BEEF-vdW run on ordered In0.2Ga0.2Al0.6Sb (No. 44) finished: formation energy per atom = -0.13 eV atom⁻¹
r2SCAN meta-GGA run on ordered Mg0.5Cd0.5SiSb2 (No. 82) finished: formation energy per atom = -0.05 eV atom⁻¹
MS-B86bl run on InTi2N (No. 160) finished: formation energy per atom = -1.03 eV atom⁻¹
PET-OMAD-S (machine-learned potential) run on VTi3C2Sb2 (No. 156) finished: formation energy per atom = -0.70 eV atom⁻¹
N12 run on ZrY2P3 (No. 139) finished: formation energy per atom = -1.50 eV atom⁻¹
DFT (PBEsol) run on BeAg2I4 (I-42m) finished: formation energy per atom = -0.53 eV atom⁻¹
MACE-MPA-0 (machine-learned potential) run on Sn2Co2ZrLa (No. 164) finished: formation energy per atom = -0.51 eV atom⁻¹
DFT (PBEsol) run on ScGdO2 (No. 166) finished: formation energy per atom = -2.94 eV atom⁻¹
DFT (PBEsol) run on NaK2P (No. 216) finished: formation energy per atom = -0.22 eV atom⁻¹
r2SCAN meta-GGA run on Bi2Sn2Te2S3 (No. 8) finished: formation energy per atom = -0.30 eV atom⁻¹
HSE06 hybrid DFT run on CdBa2As2 (No. 36) finished: formation energy per atom = -1.11 eV atom⁻¹
r2SCAN meta-GGA run on BaMnSO (P21/m) finished: formation energy per atom = -2.21 eV atom⁻¹
HSE06 hybrid DFT run on Ga3GeCN3 (No. 6) (remark: doubtful: it includes the strain energy of another functional's geometry) finished: formation energy per atom = -0.30 eV atom⁻¹
PET-OMAD-S (machine-learned potential) run on Ba2SbCl (No. 166) finished: formation energy per atom = -1.61 eV atom⁻¹
r2SCAN meta-GGA run on calcium titanate-type magnesium aluminum oxide finished: formation energy per atom = -3.16 eV atom⁻¹; vs measured: MgAl2O4 (spinel, Fd-3m): formation enthalpy = -552.6 kcal/mol (298.15 K, equilibrium)
SevenNet-0 (machine-learned potential) run on PdPtAgTa (No. 119) finished: formation energy per atom = -0.30 eV atom⁻¹